Calculated properties

Q: What does rev-vdW-DF2 give for atomic H adsorbed on Si-terminated NiSi2(111) precovered with 5.2 CH3 per nm² (1.15 nm² cell)?
A: The shortest interfacial H–Si bond, adsorbate H to surface Si is 1.51 Å.